Within ωB97M-V//ωB97X-D3(BJ), gaseous CrO(NH2NH)(OH)Cl2 (remark: spin-contaminated; hybrids probably favor this open-shell state too much) is found to have an E_T − E_S of 2.8 kJ mol⁻¹.